wurtzite Al0.67Sc0.33N(0001) capacitor with short-circuited Mo(110) electrodes, 8 cation planes thick, ordered alloy with zigzag chains of the rarer cation, bcc Mo strained to fit the film, single domain, with Si in place of all the outermost cations at its top interface, polarized away from the top interface, at the interface that the polarization points toward; r²SCAN+rVV10 (remark: not checked against measurements; an interface reacted); number of contacts per unit area between film Sc and electrode Mo atoms 18.1 per nm²; closest Sc(film)···Mo(electrode) contact 2.78 Å; mean contact distance between the film's scandium and the electrode's molybdenum atoms 3.50 Å